Within LDA, AlIn2GaTe2SeS (space group Cm, monoclinic) is found to have a hole effective mass (harmonic mean over directions) of 0.282 m_0 and a ΔH_mix relative to In3GaTe2SeS (Cm) and Al3GaTe2SeS (Cm) of 2.845 meV atom⁻¹.